{"formula": "MnNi4", "sg": "I4/m", "case": "(110) surface, ending in Ni over Ni, Ni and Ni", "xc": "r2SCAN", "work function Φ [eV]": 4.32}
{"formula": "Ga4Ni3PdY2", "sg": "P-4m2", "case": "(100) facet, YNiPdGa2 termination above YNi2Ga2", "xc": "r2SCAN", "work function Φ [eV]": 4.03}